Calculated properties

Within rev-vdW-DF2, a single Ni-for-Si substitution in the terminating Si plane of PtSi(011) (nickel atom shifts off its nominal site on relaxing, crystal axes b < a < c) is found to have a vertical offset of Ni above the highest atoms of the clean substrate of -1.93 angstrom, a deviation of the nickel atom from the regular lattice position of 1.93 angstrom, a shortest Ni–Si distance of 2.19 angstrom, a shortest Ni–Pt distance of 2.53 angstrom, a Ni Bader charge of -0.32 e and a maximum relaxation distance of any host atom of 0.91 angstrom.
The etch step *ReBr2 + *Br → ReBr3(g) (the Re is an adatom, and takes Br from the terrace) on Re(0001) with a terrace Br density of 3.8 per nm² (A = 1.05 nm² per surface cell) was studied in RPBE//r2SCAN+rVV10 (remark: not checked against measurements; other bonds change too; the open-shell product is less sure), where its overall energy barrier, desorption included (largest energy rise from any state to any later state) equals 4.26 eV.
Within ωB97M-V//PBE0-D3(BJ), the gas-phase reaction AsMe2(NH2) → AsMe2 + NH2 (remark: not checked against measurements) is found to have a ΔH_diss(298 K) of the bond of 288.6 kJ mol⁻¹, a Gibbs energy change on reaction at 298 K and 1 bar of 242 kJ mol⁻¹, a Gibbs energy change on reaction at 500 K and 1 bar of 210 kJ mol⁻¹ and a Gibbs energy change on reaction at 700 K and 1 bar of 180 kJ mol⁻¹.
Within r2SCAN, vacancy-assisted copper migration in zirconium nitride ZrN (Fm-3m, no. 225) (Zr-site substitutional–vacancy pair, vacancy also on the Zr site) is found to have a Bader charge of Cu in the lowest-energy configuration of 0.48 e, a Cu magnetic moment in the lowest-energy configuration of 0.0 Bohr magnetons, a ground-state relaxation volume of -1.1 Å³ and a closest Cu-N contact in the lowest-energy structure of 1.82 angstrom.
the aqueous cleavage of the Ga-O bond of Ga(OH)2(H2O)-OIn(OH)2(H2O) (a cluster model of an oxide of In, Ga, Zn or Sn, such as IGZO or ITO) by oxalic acid (with 3 extra explicit water molecules and 1 M etchant, route where the new group first attaches to the metal) was studied in ωB97M-V/C-PCM//B3LYP-D4 (remark: this method missed its lab check; includes the metal's uptake of water; the metal may hold too few waters; forms with a further bridge, which can be much lower, were left out), where its Gibbs free energy of association of the separated reactants into the reactant complex at 25 °C equals 14.3 kJ mol⁻¹, its ΔG_TS1 relative to the sum of the isolated reactants (Ga–O bond making, T = 25 °C) equals 48.6 kJ mol⁻¹, its Gibbs free energy of the first intermediate (bond intact, new non-water ligand on the metal) relative to the separated reactants at 25 °C equals -42.2 kJ mol⁻¹, its free energy at 25 °C of the second activated complex (2 hydrogen transfers) relative to the sum of the individual reactant free energies equals -13.2 kJ mol⁻¹, its relative Gibbs energy ΔG of INT2 (bond uncleaved, incoming non-water group bound to the metal, 25 °C, separated reactants as zero) equals -13.2 kJ mol⁻¹ and its free energy of the third transition state (Ga-O bond breaking) with respect to the isolated reactants at 25 °C equals 8.0 kJ mol⁻¹.
Within scalar-relativistic MP2, an isolated pair of neutral Cl and Ar atoms (lowest electronic state found, relative to the separate atoms) (remark: not checked against measurements; less sure, as one determinant describes the pair poorly) is found to have a V(r = 0.25 Å) of 3930.0 eV.
a free pair of neutral yttrium and iridium atoms (energetically most favorable electronic state identified) was studied in scalar-relativistic r2SCAN, where its energy gap between the two lowest electronic configurations found at 1.4 Å equals 0.91 eV, its energy gap between the two lowest electronic configurations found at 1.5 Å equals 0.92 eV and its energy gap between the two lowest electronic configurations found at 1.6 Å equals 0.99 eV.
An O atom (bonded to 1 Ga and 2 Zn; 2.81 Å from the defect) at an O vacancy holding two H (charge +2; as one H on metal and a hydroxyl; the missing O was bonded to 3 Ga; nearest metals Ga at 1.6 Å, Ga at 2.1 Å, Ga at 2.7 Å, Ga at 2.9 Å and In at 3.4 Å) in amorphous phase of InGaZnO4 (3 K/ps quench) was studied in r2SCAN (remark: not checked against measurements; a learned potential made the glass; includes a lasting rearrangement of the glass; without the cell's charged background, about 0.2 eV higher per unit of positive charge; with the core hole its sign may differ), where its initial-state O 1s core-level binding energy shift relative to the O average in the defect-free film equals -0.10 eV and its initial-state O 1s core-level binding energy shift relative to the same atom in the defect-free structure equals 0.17 eV.
The reaction O-H* + HfCp(NMe2)3 → O-Hf(C5H5)(NMe2)2* + HNMe2 (HfCp(NMe2)3 = (cyclopentadienyl)tris(dimethylamido)hafnium) at a full inhibitor layer of hexanethiol (bound by HexSH + OH* → C6H13S* + H2O; 4.2 per nm²) on a-HfO2 slab with 6.7 surface OH per nm² (slab cell with a surface area of 1.19 nm²) was studied in optB88-vdW//r2SCAN+rVV10 (remark: not checked against measurements; from a constrained structure, not a true saddle; one patch of a glass that a learned potential made), where its ETS relative to the separated reactants equals 4.54 eV, its activation energy Ea referenced to the adsorbed state equals 5.50 eV and its transition-state energy difference between the inhibited and uninhibited surfaces (inhibited − uninhibited, each at its best site) equals 6.27 eV.
Within HSE06 (partly with r2SCAN force constants) + T-matrix and Boltzmann transport, Ti_Ga in monoclinic Ga2O3 (octahedral Ga position, defect charge +1, N_defect = 1 x 10^20 cm^-3, carrier scattering of phonons omitted) (remark: the same calculation in r2SCAN missed its lab check on dopants that give free carriers; the change in the bonds probably reaches beyond the atoms calculated; the longest shear waves are probably too slow) is found to have an avg. phonon-defect scattering rate (ΔM only, f = 1 THz) of 0.0076 ns⁻¹.
Within r2SCAN, H_i defect in amorphous In-Ga oxide, cation ratio In:Ga = 1:1 (180-atom supercell, sample 5) (remark: a learned potential made the glass; not checked against measurements; the RPA puts such levels lower in energy) is found to have an E_CBM − ε(+1/-1) for the lowest-energy site at each q (hydride only at q = -1) of -1.14 eV.
A C atom (in C3H9HfNO; bonded to 2 H, N and C) of the adsorbed product of the step (O)2Hf(NEtMe)2* + H2O → (O)2Hf(NEtMe)(OH)* + HNEtMe (earlier: Hf(NEtMe)4 binds at O-H and loses NEtMe as HNEtMe, then the grafted group loses NEtMe as HNEtMe to another O-H) on amorphous SiO2 surface with OH at an areal density of 4.1 nm⁻² (adsorption density 0.69 nm⁻²) was studied in r2SCAN ΔSCF on r2SCAN+rVV10 geometries (remark: not checked against measurements; one small patch, and a learned potential made the glass; the surface is metastable, as it has a lower form; the product may have lower forms), where its shift in C 1s core binding energy relative to carbon attached to 2 H, N and another C in Hf(NMeEt)4 gas equals 0.07 eV, its initial-state part of the C 1s shift (relative to C bonded to 2 H, N and C in gaseous Hf(NEtMe)4) equals 0.65 eV and its final-state (screening) part of the C 1s shift (relative to C bonded to 2 H, N and C in gaseous Hf(NEtMe)4) equals -0.58 eV.
Within LDA, TiO2 (anatase) (film orientation: (112), biaxial strain: -2%, space group: C2/c, axes: ideal anatase cell with a ≤ b) (remark: the same calculation in r2SCAN+rVV10 missed its lab check; r2SCAN+rVV10 missed a lab check of how strain shifts anatase's soft mode) is found to have a soft-mode frequency along the a axis of 238 cm-1, a soft-mode frequency along the b axis of 238 cm-1, a soft-mode frequency along the c axis of 358 cm-1, an a-axis soft-mode contribution normalized to the a-axis ionic dielectric constant of 0.42, a fractional soft-mode contribution to ε_ion along b of 0.42 and a soft-mode dielectric strength normalised to the sum over all polar phonons (E ∥ c) of 0.97.
The etch step (*Si)2(*SiH)SiH + NH3(g) → (*Si)2SiH(NH2) + *SiH2 (NH3 breaking the Si-Si dimer bond) on (2×1) Si(100) with H on every dimer atom, one each (A = 1.18 nm² per surface cell) was studied in transition-state theory on ωB97M-V//r2SCAN+rVV10 (remark: r2SCAN+rVV10 missed its lab check on barriers), where its log10 of the rate in s⁻¹ at which a free site reacts over the barrier with the gas at 1 Torr, 25 °C equals -12.1, its log10 of the rate in s⁻¹ at which a free site reacts over the barrier with the gas at 1 Torr, 250 °C equals -5.6, its log10 of the rate in s⁻¹ at which a free site reacts over the barrier with the gas at 1 Torr, 600 °C equals -2.0, its log10 of the rate constant (s⁻¹) from the adsorbed state at 25 °C equals -6.3 and its log10 of the rate constant (s⁻¹) from the adsorbed state at 250 °C equals 1.5.
Br_N in hexagonal BN was studied in r2SCAN+rVV10 with HSE06 band edges (remark: such peaks were too low in GaN), where its photoluminescence peak energy for radiative recombination of a conduction-band electron with the defect in charge state +1 equals 2.24 eV.
C2H5* dissociation to CH3CH* + H* on the NiSi(111) surface exposing both Ni and Si was studied in harmonic transition-state theory on optB88-vdW//rev-vdW-DF2 (remark: the same calculation in rev-vdW-DF2 missed its lab check on barriers; the barrier may be too low, as DFT didn't follow the whole path), where its log10(k1/s⁻¹), forward step, T = 200 °C equals -1.3, its log10(k1/s⁻¹), forward step, T = 300 °C equals 1.1, its log10(k1/s⁻¹), forward step, T = 400 °C equals 2.9 and its common logarithm of the rate constant of the back reaction in s⁻¹ per site, at 300 °C and unit coverages equals 2.0.
Within PBE0-D3(BJ), the gas-phase reaction Ta(allyl)Cl4 → TaCl4 + allyl (remark: not checked against measurements) is found to have a ΔH_diss(298 K) of the bond of 173.3 kJ mol⁻¹ and a molar reaction entropy Δ_rS_m at 298 K and 1 bar of 182 J/(mol K).
Interstitial H in ferroelectric LiTaO3 (R3c) (in the growth that favours it most, with chemical potentials relative to the elements of -0.71 eV for H) was studied in r2SCAN with HSE06 band edges (remark: a lower state may be missing; not checked against measurements), where its ΔEf(q = +1) with the Fermi energy at the VBM equals -2.54 eV, its ΔEf(q = -1) with the Fermi energy at the VBM equals 6.61 eV and its formation energy ΔEf with the Fermi level at the center of the bandgap equals 0.18 eV.
Within ωB97M-V//PBE0-D3(BJ), the gas-phase reaction NH2CH2CH2NH2 → CH2CHNH2 + NH3 (remark: not checked against measurements) is found to have a reaction enthalpy at 298 K of 29.6 kJ mol⁻¹.
Within transition-state theory on rev-vdW-DF2//r2SCAN+rVV10, the reaction RuO4 → RuO3* + O* at a full inhibitor layer of pyridine (bound by pyridine → C5H4N* + ½ H2; 4.5 per nm²) on bare TiN(100) slab (1.78 nm² supercell, gas pressure 10 Pa) (remark: not checked against measurements; from a constrained structure, not a true saddle; its electronic state is in doubt; with estimated vibrations) is found to have a lg of the reactive collision probability at the surface at 250 °C of 0.0.
Within LAK on r2SCAN geometries, 3C-SiC (space group F-43m) with 1.56% of the C atoms replaced by Sb (7.6×10²⁰ cm⁻³) (non-SOC calculation, ordered array of neutral impurities, host at its undoped r2SCAN lattice constants) (remark: not checked against measurements) is found to have a dopant scattering strength for electrons 0.00 eV from the band edge at scattering vector 1.44 Å⁻¹, as rms matrix element times cell volume of 170 eV Å³.
An In atom (bonded to 6 O at 2.17 to 2.24 Å) in amorphous In-Ga-Zn-O (In:Ga:Zn = 1:3:6) (pristine structure from quench run 1) was studied in r2SCAN (remark: such values missed their lab check, which had only other elements; a learned potential made the glass), where its ¹¹⁵In NQCC (C_Q) equals 79 MHz and its quadrupolar asymmetry parameter ηQ equals 0.32.
Within r2SCAN, an In atom (bonded to 6 O; 3.95 Å from the defect) at an O vacancy holding one H (charge -1; as H on metal; the missing O was bonded to 2 In and 1 Ga; nearest metals In at 1.4 Å, In at 1.9 Å, Ga at 2.2 Å, In at 3.4 Å and In at 3.4 Å) in indium gallium oxide (amorphous, 2 In per 1 Ga) (remark: not checked against measurements; a learned potential made the glass; metals trap two of the electrons, and in HSE06 such forms are almost never as stable as charge +1; without the cell's charged background, about 0.2 eV higher per unit of positive charge; with the core hole its sign may differ) is found to have an initial-state In 1s core-level binding energy shift relative to the In average in the defect-free film of -0.43 eV and an initial-state In 1s core-level binding energy shift relative to the same atom in the defect-free structure of -0.04 eV.
Within HSE06 + Boltzmann transport with a constant relaxation time, CaGa (Cmcm) (r2SCAN structure, axes a < c < b) (remark: the same calculation in r2SCAN missed its lab check on Hall coefficients for a constant mean free path; the lattice has imaginary phonons at 295 K in one or more functionals; so anisotropic that a polycrystal's value can lie far from the mean) is found to have an ordinary low-field Hall coefficient RH for B ∥ a at 295 K (negative for electrons) of 7.91 ×10⁻¹⁰ m³/C, a 295 K ordinary Hall coeff. (low field, B along b, − for electrons, + for holes) of -1.81 ×10⁻¹⁰ m³/C, a low-field ordinary Hall coefficient RH at 295 K for B ∥ c of -0.293 ×10⁻¹⁰ m³/C and a direction-averaged ordinary low-field Hall coefficient RH at 295 K (negative for electrons) of 1.94 ×10⁻¹⁰ m³/C.